First-principles data

V5Cr in Cmmm was studied in LDA, where its density of states within about 0.4 eV of the Fermi level equals 1.387 states/eV per atom. Ga incorporated on the Al sublattice in NiAs-type AlAs in P63/mmc, no. 194 (1 in 24) was studied in r2SCAN-L, where its density of states within about 0.4 eV of the Fermi level equals 0.227 states/eV per atom. Au incorporated on the Sb sublattice in famatinite Cu3SbS4 (1 in 4) was studied in r2SCAN, where its density of states within about 0.4 eV of the Fermi level equals 0.383 states/eV per atom. Sn incorporated on the Ga sublattice in Nb4GaC2P in P-6m2, no. 187 (1 in 4) was studied in r2SCAN, where its density of states within about 0.4 eV of the Fermi level equals 0.383 states/eV per atom. Within r2SCAN, HfTi2N3 in P-1, no. 2 is found to have a density of states within about 0.4 eV of the Fermi level of 0.410 states/eV per atom. NiAs-type AlP(11-20) (5.4 Å film) was studied in PBEsol, where its density of states within about 0.4 eV of the Fermi level equals 0.353 states/eV per atom. Within vdW-DF-C09, Ag incorporated on the Au sublattice (next to 12 Au) in NiAu3 in P4/mmm, no. 123 (1 in 24) is found to have a density of states within about 0.4 eV of the Fermi level of 0.935 states/eV per atom. Within r2SCAN+SOC, Ta4V2C3 in P3m1, no. 156 is found to have a density of states within about 0.4 eV of the Fermi level of 0.350 states/eV per atom. Within MS-PBEl, a neutral Pt-site vacancy (next to 4 Al and 8 Pt) in MgPt6Al in P4/mmm, no. 123 (32-atom cell) is found to have a density of states within about 0.4 eV of the Fermi level of 0.662 states/eV per atom. Within r2SCAN, Ga3BN2P2 in P3m1, no. 156 is found to have a density of states within about 0.4 eV of the Fermi level of 0.046 states/eV per atom. Within MS0, Ta incorporated on the Hf sublattice in full-Heusler HfNi2Sn in Fm-3m, no. 225 (1 in 8) is found to have a density of states within about 0.4 eV of the Fermi level of 0.462 states/eV per atom. N incorporated on the C sublattice (site 1 of 3) in Nb2V2C3 in R3m, no. 160 (1 in 12) was studied in PBEsol, where its density of states within about 0.4 eV of the Fermi level equals 0.563 states/eV per atom. Sn3Si11C2 in P3m1 was studied in N12, where its density of states within about 0.4 eV of the Fermi level equals 0.124 states/eV per atom. Al incorporated on the B sublattice in AlB2-type NbB2 in P6/mmm, no. 191 (12.5% Al) was studied in r2SCAN, where its density of states within about 0.4 eV of the Fermi level equals 0.331 states/eV per atom. Within PBEsol, Ti2MoWCo6Pt6 in I-42m is found to have a density of states within about 0.4 eV of the Fermi level of 0.979 states/eV per atom, a spin polarisation near the Fermi level of -37.63 %, a largest spin moment on one atom of 1.402 μB and an energy of mixing from TiMoCo3Pt3 and TiWCo3Pt3 in the P-4m2 structure of -0.252 meV/atom. Hf incorporated on the Al sublattice in B2 NiAl in Pm-3m, no. 221 (3.12% Hf) was studied in HSE06, where its density of states within about 0.4 eV of the Fermi level equals 0.291 states/eV per atom.